First-principles data

NH2-functionalized α-cristobalite SiO2(101) (4.9 groups nm⁻²), MoOCl4 adsorbed, 1.63 nm² cell, gas at 10 Pa by transition-state theory on HSE06-D3(BJ)//r2SCAN+rVV10 (remark: not checked against measurements; the slab has a lower form; the surface is metastable, as it has a lower form) => log₁₀ of the equilibrium fractional surface coverage of the undissociated molecule at 250 °C, reactions excluded -1.5
chlorinated monoclinic HfO2(-111), with 2.3 terminal Cl and 6.9 bridging Cl per nm², aniline adsorbed, 1.31 nm² cell by transition-state theory on ωB97M-V//r2SCAN+rVV10 (remark: not checked against measurements; includes the strain of a crowded layer) => Arrhenius parameter Ea of molecular desorption at 250 °C 0.61 eV, base-10 logarithm of the rate constant for desorption of the intact molecule in s⁻¹ at 150 °C 9.8, base-10 logarithm of the rate constant for desorption of the intact molecule in s⁻¹ at 250 °C 11.2, base-10 logarithm of the rate constant for desorption of the intact molecule in s⁻¹ at 350 °C 12.1, base-10 logarithm of the rate constant for desorption of the intact molecule in s⁻¹ at 450 °C 12.8